Compound  System  Method  Shortest N_ads–Ni_surf bond distance [Å]
N2H4 on clean Ni(111)  coverage 1.20 per nm², intact  rev-vdW-DF2  2.02